DFT results

r2SCAN+rVV10 gives In$_{10}$MgSe$_{10}$S$_{6}$ (space group #160) a calculated density of 5.19 g/cm^3, a formation energy ΔE$_{cp}$ relative to the most competing phases of 28 meV/atom and an E$_{coh}$ of 3.47 eV per atom. HSE06 gives Ti$_{8}$La$_{7}$Sb$_{8}$AsO$_{48}$ (space group #143) a static dielectric constant κ of 19.7. PBEsol gives Ba$_{3}$O$_{14}$ (space group #65) a volume per atom of 14.4 Å3/atom. HSE06+D3 predicts that In(SeO$_4$)(OH) (space group P2$_1$/c) has a volume per atom of 11.9 Å3/atom. PBEsol gives the (011) face of RuSiAsP (space group #62) a WF of 4.87 eV. r²SCAN predicts that Be2AlCN (space group P63cm) has a calculated density of 2.86 g/cm^3, a formation energy ΔE$_{cp}$ relative to the most competing phases of 110 meV/atom and an E$_{coh}$ of 5.43 eV per atom. r2SCAN, against HSE06's band edges gives interstitial F in Si2O(BO3)2 (space group P321) a defect acceptor level above the valence band edge of 3.55 eV and a trap depth of the deepest defect level, relative to the nearest band edge of 3.55 eV. DD-r2SCANH with spin-orbit coupling predicts that GaAlSb2 (space group Pmn21) has a calculated energy band gap of 1.18 eV. PBEsol predicts that the potassium vanadium oxide KV$_{2}$O$_{5}$ (space group #59) has a calculated energy band gap of 0.72 eV. r2SCAN+rVV10 gives the (001) face of Ge$_{3}$Se$_{5}$F$_{2}$ (space group #4) an electron affinity at the semilocal level of 5.54 eV and an ionisation energy I at the semilocal level of 7.16 eV. r2SCAN+rVV10 predicts that the (001) face of Th$_{4}$AgHg intermetallic (space group #97) has a surface energy γ of 1.33 J/m2. r²SCAN predicts that the (100) face of CuNa$_{2}$SbS$_{4}$ (space group #82) has a surface energy γ of 0.27 J/m2.